| Compound | Symmetry | Theory | Bulk modulus B0 [GPa] |
|---|---|---|---|
| Zr₂TiPt | P4/mmm, #123 | DFT-r2SCAN | 130 |
| GdCuAl | P-62m, #189 | DFT-r2SCAN | 85 |
| Ca₂SiN₂ | Cmce, #64 | DFT-r2SCAN | 91 |
| BaSr₇Ti₈O₂₄ | Pm-3m, #221 | DFT-r2SCAN | 188 |
| SrPd₂SiAs | I4mm, #107 | DFT-r2SCAN | 100 |
| Rh₅ZnAl₄ | P4/mmm, #123 | DFT-r2SCAN | 211 |
| C24H22K2O12P4 | P-1 | r2SCAN+rVV10 | 22 |
| Ti₂TaO₆ | C2/m, #12 | r2SCAN+U | 246 |
| CaMg₂Ag₂Sn₂ | R-3m, #166 | DFT-r2SCAN | 50 |
| BaCoAgP | P4/nmm, #129 | DFT-r2SCAN | 57 |
| La₂Pt₃Zn₂ | Cmcm, #63 | DFT-r2SCAN | 105 |
| CaAgZn₂Ga₂ | P-3m1, #164 | DFT-r2SCAN | 64 |
| ZnAl₂ | I4/mmm, #139 | DFT-r2SCAN | 91 |
| CsTiI₃ | C2/c, #15 | r2SCAN+U+rVV10 | 16 |
| Co6IrPt | P-6m2 | DFT-r2SCAN | 240 |
| La₂Ag₄Al₅ | Immm, #71 | DFT-r2SCAN | 78 |
| In₇Se₁₀ | R32, #155 | r2SCAN+rVV10 | 22 |
| C₁₂H₁₀Ho₂O₁₆ | P-1, #2 | r2SCAN+rVV10 | 50 |
| KScF₄ | C2/m, #12 | DFT-r2SCAN | 38 |
| TlBr3 | C2/m | r2SCAN+rVV10 | 14 |
| Mg₈Al | I4/mmm, #139 | DFT-r2SCAN | 43 |
| Ta₂Pt₉Ag | P4/mmm, #123 | DFT-r2SCAN | 251 |
| LaCoNiGe₂ | I-4m2, #119 | DFT-r2SCAN | 110 |
| Pd₁₂Al₃Sb | P4/mmm, #123 | DFT-r2SCAN | 177 |
| Ti₄PS₅ | C2/m, #12 | DFT-r2SCAN | 81 |
| Mg2CuGa | P21/m | DFT-r2SCAN | 64 |
| KZnBP2O8 | C2/c | DFT-r2SCAN | 42 |
| MgRh₃Al₂ | P4/mmm, #123 | DFT-r2SCAN | 177 |
| Y₂Mg₂Ru | I4/mmm, #139 | DFT-r2SCAN | 55 |
| Sr₂SnS₅ | P2₁2₁2, #18 | DFT-r2SCAN | 47 |
| ScPdGa₂ | Cmcm, #63 | DFT-r2SCAN | 118 |
| PbPdP₂O₇ | Pnma, #62 | DFT-r2SCAN | 49 |